Computed values

Compound; Space group; System; Method; Remark; Result
Ba₂CdPoO₆; Fm3̄m; Cl atom occupying an O lattice site, 1 in 24; PBEsol+D3(BJ); doubtful: it includes the strain energy of another functional's geometry; substitutional energy 0.82 eV
(100) AlSiP₃ surface; Pnma; 8.8 Å film; r2SCAN meta-GGA; doubtful: the cells may differ in a second way, such as a distortion that only some of them made, so their differences needn't come from the stated change; ionisation energy 5.01 eV
ZrSnSe₄; P2/c; 2D form, 1 layer; r2SCAN meta-GGA; -; E_vac − E_CBM 5.51 eV
Zn₃SnSi₂O₉; C2; -; HSE06 hybrid DFT; -; mixing energy relative to ZnSiO₃ and ZnSnO₃ in the Amm2 structure -8.710 meV/atom
(100) MnPdNiGa surface; I4̄m2; 3.8 Å film; r2SCAN+rVV10; -; "mean density of states in a window of roughly ±0.2 eV centred on E_F 0.481 states/eV per atom; highest spin magnetic moment among all atomic sites 4.271 μ_B"
TmNiSb; F-43m; neutral Sb-on-Ni antisite, 24-atom cell; HSE06 hybrid DFT; doubtful; total spin magnetic moment of the cell 15.82 μ_B
La2AgAl7; P-4m2; Ge substituting for Al (site 2 of 5), 1 in 28; HSE06 hybrid DFT; -; mean density of states in a window of roughly ±0.4 eV centred on E_F 0.300 states/eV per atom
MnRh2S4; I41/amd; Ni substituting for Mn, 1 in 4; DFT-LDA; -; "total spin magnetic moment of the cell 3 μ_B; highest spin magnetic moment among all atomic sites 4.048 μ_B"
Ba₂InTe₄; P2₁/m; neutral In vacancy, 28-atom cell, from the pure elements; r2SCAN+D4; doubtful: it includes the strain energy of another functional's geometry; formation energy E_f 3.23 eV
Nb9Pd25Au2; Immm; middle pair; r2SCAN meta-GGA; -; d_min(Au–Au) 3.901 Å
(110) CaAuAgIn surface; F4̄3m; 4.9 Å film; optB88-vdW; -; E_vac − E_F 3.46 eV
Mg2In3GaO8; R-3m; neutral Mg-on-In antisite, 56-atom cell, from the pure elements; PET-OMat-S (machine-learned potential); -; formation energy E_f -1.47 eV